DFT results

1. bare Al(111) substrate, ordered monolayer of the phosphonic acid C12H27O3P (R-PO(OH)2 → RPO3H* + ½ H2, R = dodecyl), 4.84 molecules per nm², 1 per cell: optB88-vdW on rev-vdW-DF2 geometries (remark: not checked against measurements; noisy by about 0.05 eV) bare-substrate work function 4.26 eV